DFT results

## In3BAs2Sb2 (#8)
HISS+SOC results
calculated smallest direct gap: 0.444 eV

## BSe (#164), two-dimensional structure, 3 layers
LDA+SOC results
CBM depth below vacuum: 3.23 eV